At the r2SCAN level, an O atom (bonded to 3 In at 2.01 to 2.11 Å) in amorphous In-Ga oxide (In:Ga = 3:1) (defect-free, quenched sample 7) (remark: such values missed their lab check; a learned potential made the glass) shows a ¹⁷O NMR quadrupolar coupling parameter C_Q of 5.65 MHz and a ηQ of 0.39.

According to HSE06 on r²SCAN geometries, an O atom (bonded to 1 Ga and 3 Zn at 1.92 to 2.13 Å) in amorphous Ga-Zn-O with Ga:Zn = 1:5 (defect-free, quenched sample 5) (remark: such values missed their lab check; a learned potential made the glass; the sign means little, as η is near 1) has a ¹⁷O NMR quadrupolar coupling parameter C_Q of -4.01 MHz.